We ran TASK on N on O's site near the interface of amorphous Al2O3 on amorphous InGa3Zn2O8 (6.3 Å into the amorphous InGa3Zn2O8 from interface 1) (remark: one site in one model; a metastable level in HSE06; the same calculation in HSE06 missed its lab check) and found that its Fermi level above the amorphous InGa3Zn2O8 VBM at which charge states +1 and 0 have equal formation energy is 1.04 eV and its Fermi level above the amorphous InGa3Zn2O8 VBM at which charge states 0 and -1 have equal formation energy is 1.31 eV.